Computed values

tetragonal La6InAgZn4 [No. 139] was studied in DFT-r2SCAN, where its volume equals 27.5 Å³/atom.
Within BEEF-vdW, Sc2Te [I4/mmm] (+3% biaxial strain in the (001) plane) is found to have a volume of 23.7 Å³/atom.
Within DFT-HSE06, trigonal BaCaZn2Al2 [No. 164] is found to have a volume of 25.6 Å³/atom.
tetragonal LaCo2BGe [No. 107] was studied in DFT-r2SCAN, where its volume equals 15.3 Å³/atom.
Within DFT-HSE06, rhombohedral In5PSb4 [No. 160] (biaxially strained by +1.5% in the (0001) plane) is found to have a volume of 33.8 Å³/atom.
Within DFT-PBEsol, trigonal GaBP2 [No. 156] (under uniaxial strain of -1% in the [1-100] direction) is found to have a volume of 15.5 Å³/atom.
Cu2Sc2STe3 [C2] (+1% biaxial strain in the (100) plane) was studied in r2SCANh+SOC, where its volume equals 23.7 Å³/atom.
Within r2SCANh, LaYO2 [R-3m] (at 3 GPa) is found to have a volume of 20.3 Å³/atom.
Nb2N [Pnnm] was studied in DFT-PBEsol, where its volume equals 13.2 Å³/atom.
Au3NbSe3Te [R3m] was studied in DFT-PBEsol, where its volume equals 27.5 Å³/atom.
Within DFT-r2SCAN, tetragonal La2IrAg [No. 123] is found to have a volume of 24.9 Å³/atom.
BaPdZn2 [R-3m] was studied in DFT (LDA), where its volume equals 22.4 Å³/atom.